Computed values

With r2SCAN, we obtain for V3Mn2Ga2 (R-3m) a plasma frequency of 1.69 eV, a rms Fermi velocity of 3.02 ×10⁵ m/s, a resistivity times mean free path of 57.1 ×10⁻¹⁶ Ω m², a lowest plasma frequency of 1.58 eV, a highest plasma frequency of 1.74 eV and a resistivity times mean free path along best axis of 54.1 ×10⁻¹⁶ Ω m².